{"compound": "Mn3(AsO4)2", "space_group": "P4332", "method": "r²SCAN+U", "remark": "the magnetic order is undecided", "magnetization M [μB/atom]": 0.00}
{"compound": "La4Ga2O", "space_group": "I4/mmm, No. 139", "method": "r²SCAN+rVV10", "magnetization M [μB/atom]": 0.00}
{"compound": "RePt", "space_group": "P63/mmc", "method": "r2SCAN", "magnetization M [μB/atom]": 0.00}
{"compound": "Zr5Ge3", "space_group": "I4/mcm, No. 140", "method": "r2SCAN", "magnetization M [μB/atom]": 0.00}